DFT results

bare (100)-oriented Ge surface reconstructed into a p(2×2) pattern of tilted dimers, reaction Ge2H6 → GeH2(GeH3)* + H*, 1.28 nm² of surface per supercell | r2SCAN+rVV10 | Ge-Ge separation at the saddle point (bond formed in the reaction): 2.92 Å | dTS(H–Ge) of the bond formed in the reaction: 1.83 Å | Ge–H separation at the saddle point for the bond that breaks: 1.76 Å | lower limit on the imaginary-mode wavenumber at the TS: 159 1/cm
substrate-free HfO2 film 4 cation layers thick, cut parallel to the (110) plane of the tetragonal P42/nmc crystal, hkl in the 3.6 × 3.6 × 5.2 Å cell setting, O → 2 F substitution at a coverage of 2 per 26 Å² on each surface | r2SCAN+rVV10 (remark: not checked against measurements; the film left that phase as it relaxed, and what it became depends on the search) | surface excess stress per side of the slab, parallel to the 5.04 Å cell axis (negative if compressive): -4.28 N/m | excess in-plane normal force per unit width per face perpendicular to the 5.04 Å cell edge (positive in tension): -5.72 N/m | unsigned excess shear stress τ per film face along the cell's 5.04 Å side: 0.00 N/m
CO* on Al/Sc-terminated Al3Sc(111) | detailed balance with unit sticking on RPBE//rev-vdW-DF2 (remark: the same calculation in rev-vdW-DF2 missed its lab check on binding energies; some starts fell apart, so it may be short-lived) | log10 of the desorption rate constant in s⁻¹ at 200 °C: 7.5 | log10 of the desorption rate constant in s⁻¹ at 300 °C: 8.8 | log10 of the desorption rate constant in s⁻¹ at 400 °C: 9.7
adlayer of TiCp on Si-terminated C54-TiSi2(111), slab area 1.82 × 10⁻¹⁴ cm² per cell | RPBE//rev-vdW-DF2 (remark: not checked against measurements; a forced packing, past saturation) | mean formation energy per adsorbate at 4.4 per nm², against Ti(s), CH4(g) and H2(g): 5.84 eV
AlH(CH3)2 adsorbed on Al/Ni-terminated NiAl(110) precovered with 7.5 Cl per nm², 0.94 nm² cell | optB88-vdW//rev-vdW-DF2 (remark: the same calculation in rev-vdW-DF2 missed its lab check on clean surfaces; the layer rearranges into a higher form than its reference, and a lower one may exist) | adsorption energy, with more negative values meaning stronger binding: -1.65 eV | E_ads − E_ads(clean surface), positive if weaker: 0.07 eV
bare MgO(100), etch step Br2(g) → Br (on 1 Mg) + Br (on 1 O) (Br2 breaking its Br-Br bond), 1.41 nm² cell | HSE06-D3(BJ)//r2SCAN+rVV10 | calculated HOMO–LUMO gap of the thin slab before the step, including surface states: 4.87 eV | HOMO level of the slab before the etch step (E_vac = 0): -6.11 eV | vacuum-referenced lowest unoccupied eigenvalue of the slab prior to the step: -1.24 eV | calculated transition-state bandgap of the thin slab with surface states: 1.63 eV
aqueous-phase scission of the silicon–oxygen bond in Si(OSiH3)3-OH (a molecular model for SiO2) by HF, 3 extra explicit H2O, [etchant] = 1 M, associative pathway | LC-ωPBE-D3(BJ)/SMD//B3LYP-D4 (remark: this method missed its lab check; the change with temperature is unreliable) | log10 k (Eyring, per bond, k in s⁻¹, 80 °C, 1 M etchant): 1.9
4H-carborundum, Ge–vacancy complex (Ge(Si)–Vac(C)), 4H polytype, charge +1, spin 1/2, on the hexagonal site of Si and the quasi-cubic site of C, about Cs symmetry, nucleus: Ge with 3 C at 1.95 to 2.01 Å, part of the defect, 3.12 Å from the atom with the most spin | DFT-HSE06 | e²qQ/h of ⁷³Ge: -44.5 MHz | EFG asymmetry (Vxx − Vyy)/Vzz: 0.51 | net spin within the atom's Voronoi cell: 0.145 electrons | Ns↑ − Ns↓ in the atom's PAW sphere: 0.025 electrons | l = 1 component of the spin population in the atom's PAW sphere: 0.062 electrons | atomic d spin population ρd (PAW sphere): 0.006 electrons